HfNb3 in P4/mmm | TPSS | DOS near E_F (about ±0.2 eV) 1.487 states/eV per atom | ⟨v_F⟩ 4.154 10⁵ m/s
BaNi2As2 in I4/mmm, at 20 GPa | r2SCAN | DOS near E_F (about ±0.2 eV) 0.515 states/eV per atom
hexagonal ErNb in P-6m2, on the lattice of ErHf | PBEsol+U | DOS near E_F (about ±0.2 eV) 4.060 states/eV per atom | ⟨v_F⟩ 1.019 10⁵ m/s | spin polarization near E_F -67.45 % | highest spin magnetic moment among all atomic sites 2.696 μB
GeSiCSn in Pmm2, at 5 GPa | PBEsol | DOS near E_F (about ±0.2 eV) 0.258 states/eV per atom | ⟨v_F⟩ 8.586 10⁵ m/s
FePt in Pm-3m | LDA (VWN) (remark: not the ground state) | DOS near E_F (about ±0.2 eV) 1.507 states/eV per atom | ⟨v_F⟩ 2.974 10⁵ m/s | spin polarization near E_F -82.27 % | highest spin magnetic moment among all atomic sites 2.961 μB; vs experiment: FePt (CuAuI type, P4/mmm): ordered moment = 2.8 μB (for Fe, 300 K, atomically ordered)
WMoN2 in P-6m2, +1% biaxial strain in the (0001) plane | BLYP | DOS near E_F (about ±0.2 eV) 0.616 states/eV per atom | ⟨v_F⟩ 5.542 10⁵ m/s | total energy per atom referenced to zero strain 3.317 meV/atom | mean biaxial stress (tension positive) 5.487 GPa
hexagonal TaWCo6 in P-6m2 | r2SCAN | DOS near E_F (about ±0.2 eV) 0.908 states/eV per atom
monoclinic HfPtSe2Te2 in P2/m | PBEsol (remark: doubtful) | DOS near E_F (about ±0.2 eV) 0.310 states/eV per atom
rhombohedral AgAsSe2 in R-3m | PW91 | DOS near E_F (about ±0.2 eV) 0.107 states/eV per atom
rhombohedral ordered Ge0.5Si1.5C3 in R3m, at 0.5 GPa | WC (remark: doubtful) | DOS near E_F (about ±0.2 eV) 0.172 states/eV per atom
rhombohedral CuSbTe2 in R3m, at 2 GPa | PBE | DOS near E_F (about ±0.2 eV) 0.415 states/eV per atom | ⟨v_F⟩ 4.134 10⁵ m/s
AgCuAl2 in P4mm | LDA | DOS near E_F (about ±0.2 eV) 0.352 states/eV per atom
gamma-TiAl in P4/mmm, -2% uniaxial strain along [100] | PBEsol | DOS near E_F (about ±0.2 eV) 0.898 states/eV per atom | ⟨v_F⟩ 3.759 10⁵ m/s | total energy per atom referenced to zero strain 4.064 meV/atom | uniaxial tensile stress (negative in compression) -3.592 GPa
orthorhombic PtNiSi2 in Pmn21, +2% uniaxial strain along [100] | PBEsol | DOS near E_F (about ±0.2 eV) 0.268 states/eV per atom | total energy per atom referenced to zero strain 2.039 meV/atom | uniaxial tensile stress (negative in compression) 2.551 GPa
MnVP2 in P-3m1 | LDA | DOS near E_F (about ±0.2 eV) 0.823 states/eV per atom | ⟨v_F⟩ 2.363 10⁵ m/s | spin polarization near E_F 6.56 % | highest spin magnetic moment among all atomic sites 1.443 μB
rhombohedral Zr5C2N3 in R-3m | LAK | DOS near E_F (about ±0.2 eV) 0.239 states/eV per atom
tetragonal MoTi3NbN5 in I4mm | r2SCAN | DOS near E_F (about ±0.2 eV) 0.472 states/eV per atom
orthorhombic TaNb2C3 in Immm | PBEsol | DOS near E_F (about ±0.2 eV) 0.328 states/eV per atom
rhombohedral ordered NiGe0.25Si0.75 in R3, +2.4% uniaxial strain along [1-100], other dimensions held | LDA | DOS near E_F (about ±0.2 eV) 0.344 states/eV per atom | total energy per atom referenced to zero strain 5.362 meV/atom | uniaxial tensile stress (negative in compression) 6.156 GPa
MoAs in P63/mmc | PBEsol | DOS near E_F (about ±0.2 eV) 0.480 states/eV per atom
orthorhombic VNbO4 in Cmmm, +2% biaxial strain in the (100) plane | LAK | DOS near E_F (about ±0.2 eV) 0.459 states/eV per atom | spin polarization near E_F 98.76 % | highest spin magnetic moment among all atomic sites 1.800 μB
orthorhombic TiSe in Pnma, +2.4% uniaxial strain along [100] | PBE | DOS near E_F (about ±0.2 eV) 0.512 states/eV per atom
tetragonal Sr2NbTiO6 in P4/mmm, -1% uniaxial strain along [001] | optB86b-vdW | DOS near E_F (about ±0.2 eV) 0.205 states/eV per atom
monoclinic TaPtAs2Br2 in Pm, +0.5% uniaxial strain along [010] | rev-vdW-DF2 | DOS near E_F (about ±0.2 eV) 0.379 states/eV per atom